## InGaN2 [P3m1]
PET-OMat-S+D3(BJ) (machine-learned potential) results
atomic volume: 13.6 Å³/atom